Formula	System	Method	Remark	Result
elementary step RuH(PF2)* + * → RuH* + PF2* on Ru(0001)	-	harmonic transition-state theory on r2SCAN+rVV10//rev-vdW-DF2	the same calculation in rev-vdW-DF2 missed its lab check on barriers	log10 of the rate constant of the forward reaction in s⁻¹ at 200 °C 10.3; log10 of the rate constant of the forward reaction in s⁻¹ at 300 °C 10.7; log10 of the rate constant of the forward reaction in s⁻¹ at 400 °C 11.0; log₁₀(k_−1/s⁻¹), reverse step, per site with θ = 1 for each reacting adsorbate, T = 300 °C 11.5
amorphous In-Ga-Zn-O (In:Ga:Zn = 1:1:2)	O atom (bonded to 1 In, 1 Ga and 2 Zn; 3.65 Å from the defect) at an O vacancy holding one H (charge +1; as H on metal; the missing O was bonded to 1 In and 2 Zn; nearest metals Zn at 1.8 Å, Zn at 1.9 Å, In at 2.8 Å, Zn at 2.8 Å and Zn at 3.3 Å)	HSE06 on r2SCAN geometries	such values missed their lab check; a learned potential made the glass	electric quadrupole coupling constant C_Q of the O-17 nucleus -3.25 MHz
amorphous In-Ga-Zn oxide (In:Ga:Zn = 2:2:1)	Ga atom (bonded to 5 O; 3.17 Å from the defect) at interstitial H (charge -1; as a hydroxyl; nearest metals Zn at 2.4 Å, Ga at 2.5 Å, In at 2.5 Å, In at 3.0 Å and Ga at 3.2 Å)	HSE06 on r2SCAN geometries	such values missed their lab check; a learned potential made the glass; it may ionize in a larger cell; metals trap two of the electrons, and in HSE06 such forms are almost never as stable as charge +1	⁷¹Ga quadrupole coupling constant (C_Q) -16.5 MHz
amorphous InGaZnO4 of low density (5.24 g/cm³)	O atom (neighbours Ga at 1.84 Å (which has 4 O), Ga at 1.89 Å (4 O), Zn at 2.01 Å (5 O); 2.53 Å from the defect) at an O vacancy holding one H (charge -1; as H on metal; the missing O was bonded to 2 In and 1 Ga; nearest metals In at 1.6 Å, In at 2.0 Å, In at 2.9 Å, In at 3.5 Å and Ga at 3.5 Å)	HSE06 ΔSCF on r2SCAN geometries	not checked against measurements; a learned potential made the glass; metals trap two of the electrons, and in HSE06 such forms are almost never as stable as charge +1; without the cell's charged background, about 0.2 eV higher per unit of positive charge	core-electron binding energy shift ΔCEBE of O 1s from the O mean in the defect-free film 0.18 eV
supported Pt_4 cluster on bare θ-TaN(0001), Ta-terminated	lowest form found, unreacted with the surface	r2SCAN+rVV10	this method missed its lab check; the program warned about an electronic state; the slab's magnetism may be an artefact; a cluster changed between flat and heaped in this method	energy gain per atom on clustering of isolated adatoms (positive if clustering is favorable) 0.00 eV; ΔE for detaching one adatom to infinite separation on the surface 0.05 eV; energy per atom relative to the bulk metal -1.40 eV; Eb = (E_slab + n E_atom − E_cluster/slab)/n 7.51 eV; ΔE of fission into supported clusters of size 2 and 2 0.26 eV
N(CH3)2* + SiH3* formation from SiH3N(CH3)2* on the (210) plane of TiSi with a terminating Si layer (unit cell edges b < c < a)	-	harmonic transition-state theory on rev-vdW-DF2	this method missed its lab check on barriers	log10 of the rate constant of the forward reaction in s⁻¹ at 200 °C 7.5; log10 of the rate constant of the forward reaction in s⁻¹ at 300 °C 8.5; log10 of the rate constant of the forward reaction in s⁻¹ at 400 °C 9.2; log₁₀(k_−1/s⁻¹), reverse step, per site with θ = 1 for each reacting adsorbate, T = 300 °C 8.8; log10 of the reactive sticking coefficient at 300 °C 0.0
Mo(110) (clean surface)	surface Mo atom (bonded to 10 Mo, and to Cl of the adsorbate; 0.1 Å above the adsorbate-free surface's top heavy atom; one of 4 alike) beside intact adsorbed TaCl5, coverage 0.89 per nm²	r2SCAN ΔSCF on r2SCAN+rVV10 geometries	its lab check passed, but had no case like this; at best metastable, as a reacted form is lower	Mo 3d5/2 core-electron binding energy (CEBE) from EF on a scale anchored to one measured line 227.75 eV; ΔEB(Mo 3d5/2) relative to the substrate line -0.15 eV; Mo 3d5/2 CLS in the initial-state approximation, relative to the substrate peak -0.01 eV; final-state relaxation term in BE(Mo 3d5/2) − BE(substrate Mo 3d5/2) -0.14 eV
amorphous Al2O3 with 7.2 F per nm²	N atom (bonded to 3 Si, and to Al of the surface) of intact adsorbed trisilylamine, coverage 0.90 per nm²	r2SCAN+rVV10	one small patch, and a learned potential made the glass; the surface is metastable, as it has a lower form	shortest N–Si bond 1.81 Å; maximum N–Si bond length 1.83 Å; N–Al bond length to the surface 2.05 Å; height relative to the topmost heavy atom of the surface before adsorption 0.4 Å
TiN(111) with θ(O) = 1 at the next N sites and θ(H) = 1/3 on top of the O	reaction O-H* + Mo(MeCp)(CO)2(NO) → O-Mo(CO)2(NO)* + MeCpH (Mo(MeCp)(CO)2(NO) = dicarbonyl(methylcyclopentadienyl)(nitrosyl)molybdenum), 0.93 nm² cell	rev-vdW-DF2//r2SCAN+rVV10	not checked against measurements; the gaseous product is hardly bound there	adsorbed-product state energy with respect to the isolated reactants 0.05 eV
MoO2Cl2* + Si* → MoO2Cl* + SiCl* on Si-terminated Mo5Si3(110)	-	harmonic transition-state theory on optB88-vdW//rev-vdW-DF2	the same calculation in rev-vdW-DF2 missed its lab check on barriers; a lower minimum lies just before the saddle	log₁₀(k1/s⁻¹), forward step, per site with θ = 1 for each adsorbed reactant, T = 200 °C 9.9; log₁₀(k1/s⁻¹), forward step, per site with θ = 1 for each adsorbed reactant, T = 300 °C 10.6; log₁₀(k1/s⁻¹), forward step, per site with θ = 1 for each adsorbed reactant, T = 400 °C 11.1
aqueous-phase [Zn(C2H7NO)(OH)(H2O)]+	distorted tetrahedral, singlet, ligand bound by 1 alcohol OH and 1 amine N, protonated at coordinated alcohol O; ligand, in any protonation state: ethanolamine	ωB97M-V/SMD//B3LYP-D4 with no outer waters	-	Zn IAO atomic charge 1.54 e; intrinsic atomic orbital charge on the ethanolamine ligand 0.20 e; IAO fragment charge of the hydroxido ligand -0.81 e; IAO charge on the water ligand 0.07 e; intrinsic atomic orbital (IAO) charge of the most positive hydrogen 0.444 e
interstitial O in a stack of amorphous HfO2 sandwiched between TiN(001) electrodes	1.7 Å from the electrode's outer plane at interface 1, 8.6×10¹³ per cm²	DFT-HSE06	one site in one model; the defect moves or rebonds away from this site; includes a wider rearrangement of the stack; only its sign was checked against measurements	electron barrier shift (positive for an increase in effective work function) 0.26 eV
H2SO3 in aqueous solution	singlet, protonated at O ×2; ligand, in any protonation state: sulfite	B3LYP-D4/C-PCM with 12 explicit outer waters	-	average number of solute–outer water hydrogen bonds with the solute as donor 2; avg. no. of H-bonds accepted from outer H₂O 3.7
aqueous Si-N scission with HF2⁻ as the etching species (Si(OH)3-NHCH3 cluster for SiCN)	3 further explicit waters, etchant at 1 mol/L, associative path	ωB97M-V/SMD//B3LYP-D4	this method missed its lab check	ΔE_elec of the reactant complex vs. separated reactants -73.5 kJ mol⁻¹; TS1 electronic energy relative to the free reactants (Si-F bond forms) -61.4 kJ mol⁻¹; electronic energy of the adduct intermediate relative to the separated reactants -121.7 kJ mol⁻¹; electronic energy of the second transition state (Si–N bond breaking) with respect to the isolated reactants -100.6 kJ mol⁻¹; Eel(product complex) − Eel(separated reactants) -135.3 kJ mol⁻¹
one Kr atom on free-standing graphene with a ten-atom hole (two fused rings) whose 8 rim atoms each carry one H	-	r2SCAN+rVV10	-	ZPE corr. at the pass-through TS vs. free gas 0.013 eV
A15 Ta3Sb	r2SCAN structure	r2SCAN + Boltzmann transport with a constant mean free path	not checked against measurements	three-axis-averaged transverse orbital Δρ/ρ(0) at Bℓ = 100 T nm (ℓ the mean free path) 4.6 %; three-axis-averaged transverse orbital Δρ/ρ(0) at Bℓ = 1000 T nm (ℓ the mean free path) 100 %; longitudinal orbital magnetoresistance Δρ/ρ at Bℓ = 100 T nm, averaged over three axes 1.4 %; longitudinal orbital magnetoresistance Δρ/ρ at Bℓ = 1000 T nm, averaged over three axes 15 %